PET-OMat-S (machine-learned potential) predicts that Pd<sub>2</sub>Ni<sub>2</sub>TiSc<sub>3</sub> in F222 has an energy of mixing from Sc3TiPd4 and Sc3TiNi4 in the I4/mmm structure of 24.44 meV/atom.